Simulation summary

## wurtzite gallium mononitride, Mn_Ga–Si_Ga complex, charge 0, spin 5/2, about Cs symmetry
PBEsol on HSE06 geometries results
total spin-up minus spin-down population of the Ga atoms: 0.16 electrons
total spin-up minus spin-down population of the Mn atoms: 4.36 electrons
total spin-up minus spin-down population of the N atoms: 0.47 electrons
total spin-up minus spin-down population of the Si atoms: 0.01 electrons